Computed values

When As_S (5-fold site) in Na₂GeS₃ (space group P2₁/c, no. 14) (1 out of 12) is calculated with PBEsol+D3(BJ), the net spin moment of the cell is 1 μB and the largest spin moment on one atom is 0.340 μB.